Simulation summary

At the GGA-PBEsol level, Ga2SSeTe2Zn [P1] shows a longitudinal wave velocity of the polycrystalline aggregate of 3.675 km/s, a vt (polycrystal) of 2.107 km/s and an elastic-constant Debye temperature TD of 235.4 K.
At the GGA-PBEsol level, Cs2PoBrCl5 [I4mm] shows a longitudinal wave velocity of the polycrystalline aggregate of 2.124 km/s, a vt (polycrystal) of 1.203 km/s and an elastic-constant Debye temperature TD of 123.9 K.
At the GGA-PBEsol level, AgSbSn [F-43m] shows a longitudinal wave velocity of the polycrystalline aggregate of 3.390 km/s, a vt (polycrystal) of 1.378 km/s and an elastic-constant Debye temperature TD of 158.0 K.
According to PET-OMat-S (machine-learned potential), AlCo4Nb [F-43m] has a longitudinal wave velocity of the polycrystalline aggregate of 6.090 km/s, a vt (polycrystal) of 2.967 km/s and an elastic-constant Debye temperature TD of 431.2 K.
At the GGA-PBEsol level, MnPb2 [I4/mcm] (remark: not the ground state) shows a longitudinal wave velocity of the polycrystalline aggregate of 2.636 km/s, a vt (polycrystal) of 1.509 km/s and an elastic-constant Debye temperature TD of 177.2 K.
According to GGA-PBEsol, ordered SrSe0.25Te0.5S0.25 [Cmmm] has a longitudinal wave velocity of the polycrystalline aggregate of 4.041 km/s, a vt (polycrystal) of 2.363 km/s and an elastic-constant Debye temperature TD of 244.6 K.
At the GGA-PBEsol level, PdPtSi4Zr4 [C2/m] shows a longitudinal wave velocity of the polycrystalline aggregate of 6.284 km/s, a vt (polycrystal) of 3.619 km/s and an elastic-constant Debye temperature TD of 468.8 K.
At the PET-MAD-S 1.6 (machine-learned potential) level, Rb2SeI6 [Fm-3m] shows a longitudinal wave velocity of the polycrystalline aggregate of 2.069 km/s, a vt (polycrystal) of 1.153 km/s and an elastic-constant Debye temperature TD of 110.1 K.
At the GGA-PBEsol level, Hf2Ir6Sc3Zr [C2/m] shows a longitudinal wave velocity of the polycrystalline aggregate of 4.594 km/s, a vt (polycrystal) of 2.313 km/s and an elastic-constant Debye temperature TD of 302.0 K.
At the GGA-PBEsol level, CoGe3Li3Ni5 [Imm2] shows a longitudinal wave velocity of the polycrystalline aggregate of 5.259 km/s, a vt (polycrystal) of 2.311 km/s and an elastic-constant Debye temperature TD of 350.4 K.
According to GGA-PBEsol, Cs2H6IrRb [Fm-3m] has a longitudinal wave velocity of the polycrystalline aggregate of 2.822 km/s, a vt (polycrystal) of 1.592 km/s and an elastic-constant Debye temperature TD of 204.1 K.
According to GGA-PBEsol, CaZnAl [C2/m] has a longitudinal wave velocity of the polycrystalline aggregate of 5.377 km/s, a vt (polycrystal) of 3.181 km/s and an elastic-constant Debye temperature TD of 380.5 K.
At the PET-OMAD-S (machine-learned potential) level, C3Si [P31m] shows a longitudinal wave velocity of the polycrystalline aggregate of 13.54 km/s, a vt (polycrystal) of 8.577 km/s and an elastic-constant Debye temperature TD of 1406 K.
According to GGA-PBEsol, Cd2Mg3S6Zn [P1] has a longitudinal wave velocity of the polycrystalline aggregate of 5.088 km/s, a vt (polycrystal) of 2.412 km/s and an elastic-constant Debye temperature TD of 285.7 K.
According to LDA, AuSbSr2 [P4/mmm] has a longitudinal wave velocity of the polycrystalline aggregate of 3.481 km/s, a vt (polycrystal) of 1.925 km/s and an elastic-constant Debye temperature TD of 210.1 K.
At the r²SCAN level, CuNb2O6 [P-1] (remark: not the ground state) shows a longitudinal wave velocity of the polycrystalline aggregate of 5.932 km/s, a vt (polycrystal) of 3.206 km/s and an elastic-constant Debye temperature TD of 460.2 K.
According to GGA-PBEsol, Ag3PdTa2 [Pm] has a longitudinal wave velocity of the polycrystalline aggregate of 4.461 km/s, a vt (polycrystal) of 2.156 km/s and an elastic-constant Debye temperature TD of 284.3 K.
According to GGA-PBEsol, CoIn4IrSr2 [Amm2] has a longitudinal wave velocity of the polycrystalline aggregate of 3.477 km/s, a vt (polycrystal) of 1.904 km/s and an elastic-constant Debye temperature TD of 222.2 K.
At the GGA-PBEsol level, ordered Cd0.25Zn0.75Se0.25Te0.25S0.5 [Amm2] shows a longitudinal wave velocity of the polycrystalline aggregate of 4.313 km/s, a vt (polycrystal) of 2.203 km/s and an elastic-constant Debye temperature TD of 256.9 K.
Experimentally, CaF2 (Fm-3m) has a longitudinal speed of sound of 6.674 km/s (fluorite, 295.5 K, Hill average of single-crystal constants, pulse ultrasonic), a transverse speed of sound of 3.665 km/s (fluorite, 295.5 K, Hill average of single-crystal constants, pulse ultrasonic) and a Debye temperature of 474 K (fluorite, calorimetric). At the r²SCAN level, fluorite CaF2 shows a longitudinal wave velocity of the polycrystalline aggregate of 6.855 km/s, a vt (polycrystal) of 3.738 km/s and an elastic-constant Debye temperature TD of 521.4 K.
At the HSE level, In3SnPb2Sb3 [R3] shows a longitudinal wave velocity of the polycrystalline aggregate of 2.690 km/s, a vt (polycrystal) of 1.522 km/s and an elastic-constant Debye temperature TD of 161.5 K.
According to GGA-PBEsol, Pt4Ta3V [I4/mmm] has a longitudinal wave velocity of the polycrystalline aggregate of 4.938 km/s, a vt (polycrystal) of 2.714 km/s and an elastic-constant Debye temperature TD of 362.1 K.
According to GGA-PBEsol, In3GaP2Sb2 [C2] has a longitudinal wave velocity of the polycrystalline aggregate of 4.207 km/s, a vt (polycrystal) of 2.318 km/s and an elastic-constant Debye temperature TD of 253.1 K.
At the MACE-MPA-0 (machine-learned potential) level, K2O6RuTa [Fm-3m] shows a longitudinal wave velocity of the polycrystalline aggregate of 6.844 km/s, a vt (polycrystal) of 3.781 km/s and an elastic-constant Debye temperature TD of 538.1 K.
According to PET-MAD-S 1.6 (machine-learned potential), NbRh7 [Fm-3m] has a longitudinal wave velocity of the polycrystalline aggregate of 5.914 km/s, a vt (polycrystal) of 3.300 km/s and an elastic-constant Debye temperature TD of 453.1 K.
According to GGA-PBEsol, Hf6Mo2Pd3W [Cmmm] (remark: doubtful: it relaxed to a cell whose proportions differ from the given one's by over 8%) has a longitudinal wave velocity of the polycrystalline aggregate of 4.310 km/s, a vt (polycrystal) of 2.155 km/s and an elastic-constant Debye temperature TD of 276.2 K.
At the MACE-MPA-0 (machine-learned potential) level, CoFeNbSi [F-43m] shows a longitudinal wave velocity of the polycrystalline aggregate of 6.907 km/s, a vt (polycrystal) of 3.018 km/s and an elastic-constant Debye temperature TD of 441.4 K.
At the SevenNet-l3i5 (machine-learned potential) level, LiZrPdIn [F-43m] shows a longitudinal wave velocity of the polycrystalline aggregate of 4.340 km/s, a vt (polycrystal) of 1.850 km/s and an elastic-constant Debye temperature TD of 239.2 K.
At the GGA-PBEsol level, Cu3RuSc4 [Im-3m] shows a longitudinal wave velocity of the polycrystalline aggregate of 5.406 km/s, a vt (polycrystal) of 2.800 km/s and an elastic-constant Debye temperature TD of 367.6 K.
At the SevenNet-0 (machine-learned potential) level, YAu5 [F-43m] shows a longitudinal wave velocity of the polycrystalline aggregate of 3.083 km/s, a vt (polycrystal) of 1.104 km/s and an elastic-constant Debye temperature TD of 137.4 K.
According to PET-MAD-S 1.6 (machine-learned potential), MgYPt2 [Fm-3m] has a longitudinal wave velocity of the polycrystalline aggregate of 3.272 km/s, a vt (polycrystal) of 1.150 km/s and an elastic-constant Debye temperature TD of 146.3 K.
At the GGA-PBEsol level, CNNb3O [Imm2] shows a longitudinal wave velocity of the polycrystalline aggregate of 7.955 km/s, a vt (polycrystal) of 4.482 km/s and an elastic-constant Debye temperature TD of 658.0 K.